First-principles data

Q: What does DFT-r2SCAN give for Ti diffusion in fcc Cu along the Σ3 (111) symmetric tilt grain boundary with tilt axis [1-10] (remark: this method missed its lab check)?
A: The segregation energy, E$_{seg}$, with respect to the most stable bulk site in Cu (negative for attraction) is 0.02 eV.